DFT results

gas-phase dissociative electron attachment e⁻ + HfF4(OMe2) → HfF3(OMe2)⁻ + F
functional: ωB97M-V//ωB97X-D3(BJ)
remark: not checked against measurements
thermochemical reaction threshold ΔE(0 K): 6.44 eV

the gas-phase dissociation PH2Cl⁻ → PH2 + Cl⁻
functional: ωB97M-V//ωB97X-D3(BJ)
remark: not checked against measurements
dissociation energy D_0: 0.41 eV

ruthenium (P63/mmc), Ge solute–vacancy exchange jump into a neighboring Ru site, 2.7 Å hop along (1, 1, 0) in fractional coordinates
functional: RPBE + a wind-force scattering model
remark: the same calculation in r2SCAN missed its lab check; its sign is often wrong in transition metals
electromigration wind-force coefficient K, Z*_wind × ρ, with j parallel to the jump vector (negative = force in the direction of electron flow): 87 micro-ohm cm

clean Co(0001) surface, reaction AcOH → OAc* + H* (by O-H scission; AcOH = acetic acid), A = 0.84 nm² per cell
functional: optB88-vdW//r2SCAN+rVV10
remark: r2SCAN+rVV10 missed its lab check on barriers
Ea from the adsorbed state: 0.50 eV
TS energy relative to separated reactants: -0.26 eV

rutile (TiO2)_16 cell with Mg occupying 1 of the Ti sites and 1 of the interstitial sites, stress-free monoclinic cell (Cm), most stable ordering examined, axes of the rutile prototype with a ≤ b, constant-strain values for one domain at 0 K
functional: DFT (LDA)
remark: the same calculation in r2SCAN+rVV10 missed its lab check; the rutile cell can't hold a distortion that may lower it; undoped rutile TiO2 comes out much too soft
secant permittivity along c between ±1 MV/cm: 85.3
induced polarization along c at 1 MV/cm: 7.47 μC/cm2
energy storage density at 1 MV/cm along c: 3.73 J/cm³

ZnF2 (110), ligand transfer F* + Hhfac → hfac* + HF, which hands hfac to a top Zn atom (originally bonded to 5 F), surface area of 1.65 nm² per cell
functional: r2SCAN+rVV10
ZPE correction to E_ads before reaction: 0.01 eV

Si-H bond cleavage in SiH(SiH3)2-H (Si cluster model) by aqueous F⁻, with 3 extra explicit water molecules and 1 M etchant, via an associative route
functional: LC-ωPBE-D3(BJ)/SMD//B3LYP-D4
remark: this method missed its lab check
ΔGRC relative to isolated reactants (T = 25 °C): 35.3 kJ mol⁻¹
Gibbs free energy of the first transition state (Si-F bond formation) relative to the separated reactants at 25 °C: 74.7 kJ mol⁻¹
free energy of the adduct intermediate relative to the isolated reactants at 25 °C: 63.3 kJ mol⁻¹
G(TS2) − G(separated reactants) for the Si–H bond-breaking and H-transfer step at 25 °C: 121.9 kJ mol⁻¹
Gibbs energy ΔG of the post-reactive complex relative to the reactants at infinite separation (25 °C): 1.3 kJ mol⁻¹

reaction Ti(N(CH3)2)3Cp(g) + Si2Cl6(g) + 4 H2(g) → TiSi2(s) + 3 CH3NCH2(g) + 5/2 C2H4(g) + 6 HCl(g)
functional: optB88-vdW//rev-vdW-DF2
remark: this method missed its lab check, putting depositions too far uphill
reaction energy (electronic): 9.11 eV
Gibbs free energy of reaction at 200 °C and 1 bar partial pressure of each gas: 4.54 eV
Gibbs free energy of reaction at 300 °C and 1 bar partial pressure of each gas: 3.64 eV
Gibbs free energy of reaction at 400 °C and 1 bar partial pressure of each gas: 2.75 eV

SiO2(101) (α-cristobalite, 4.9 single silanols/nm²), band of the Si-O stretch of O bonded to Hf and Si (one mode per cell) at the reacting site after the step O-H* + Hf(NEtMe)4 → O-Hf(NEtMe)3* + HNEtMe, in-plane cell area of 1.6 nm²
functional: rev-vdW-DF2
remark: the product may have lower forms
mean bond length ⟨r⟩ of the stretching bonds: 1.604 Å

extra Ga atom in ordinary-density amorphous SiO2 built by bond switching, total cell charge 0, mean over cells of the lowest-energy site
functional: PBEsol on r2SCAN geometries
remark: not checked against measurements; the glass is a bond-switching model
E_sol (ref. bulk Ga): 2.63 eV
solution energy relative to a free Ga atom: -0.44 eV

glassy Zr2Al2O7, reaction Al-O + H2O → Al-OH + H-O of one molecule with one Al-O bond, mean of representative bonds, n = 3
functional: PBE0-D3(BJ) on r2SCAN+rVV10 geometries
remark: the same calculation in r2SCAN+rVV10 missed its lab check on reaction energies; a learned potential made the glass; the search is unsure in glasses with a metal; many such bonds gave no path; at some sites the attacked bond doesn't fully break
overall reaction energy from the free gas molecule and guest-free glass to the product (negative if downhill): 0.62 eV

iridium oxide (P42/mnm)
functional: DFT-r2SCAN
remark: not checked against measurements
ballistic conductance per unit area across the (001) plane: 0.523 ×10¹⁵ S/m²
ballistic conductance per unit area across the (100) plane: 0.687 ×10¹⁵ S/m²
ballistic conductance per unit area across the (110) plane: 0.650 ×10¹⁵ S/m²
ballistic conductance per unit area across the (101) plane: 0.579 ×10¹⁵ S/m²
ballistic conductance per unit area across the (111) plane: 0.609 ×10¹⁵ S/m²
⟨G/A⟩ in the ballistic limit, averaged over all plane normals: 0.628 ×10¹⁵ S/m²

splitting of the Si–O linkage of Si(NHSiH3)2(OH)-OSiH3 (a molecular model of silicon oxynitride) by a molecule of HF in aqueous media, 3 additional explicit water molecules, 1 M etchant, associative pathway, not the lowest path found
functional: r2SCAN-D4/SMD//B3LYP-D4
remark: this method missed its lab check
free energy of activation ΔG_act (25 °C, max. rise from reactants or any prior minimum): 50.4 kJ mol⁻¹

intermediate state in Ga-As bond cleavage by OH⁻(aq) in GaAs represented by the cluster Ga(OH)2(H2O)-AsH2, 6 further explicit waters, etchant at 1 mol/L, hydrolysis; at this point: with the bond broken and no new group other than water on the metal
functional: B3LYP-D4/C-PCM
gallium–arsenic separation along the bond to the leaving group: 4.149 Å

tungsten disilicide (I4/mmm), C11b-type, [101] tensile loading, transverse and shear stresses relaxed
functional: DFT-PBEsol
remark: not checked against measurements; in r2SCAN an instability sets in before the peak
ε_eng at peak tensile stress: 15 %

reaction Rh(CH2CHCHCH2)(Cp)* + O* → Rh(Cp)* + CH2CHCHCH2O* on Rh(111)
functional: rev-vdW-DF2
remark: this method missed its lab check; DFT didn't follow the whole path
activation energy relative to the separately adsorbed reactants: 2.15 eV